| formula | case | theory | remark | result |
|---|---|---|---|---|
| hydroxylated α-cristobalite SiO2(101) (4.9 OH/nm², single silanols) | etch step (*O)3Hf(OH) + HF(g) → (*O)3HfF + H2O(g) (HF replacing OH; Hf in place of the reacting Si atom), lateral cell size: 1.63 nm² | RPBE//r2SCAN+rVV10 | r2SCAN+rVV10 missed its lab check on barriers; a barrierless path may exist; a higher saddle may lie on the way; the saddle covers only a later part of the step; the saddle covers only part of the step | reverse barrier (from the adsorbed products) 0.14 eV |
| Si(111), with one H on each top Si atom | etch step (*Si)GeI3 + H(g) → *Si• + GeHI3(g) (H• breaking the last Ge-Si back bond, from the Ge side), 1.15 nm² cell | rev-vdW-DF2//r2SCAN+rVV10 | r2SCAN+rVV10 missed its lab check on barriers; its electronic state is in doubt; semilocal DFT tends to lower or remove radicals' barriers | reverse barrier (from the adsorbed products) 1.00 eV; overall barrier (largest rise from any state to a later one, desorption included) 0.42 eV |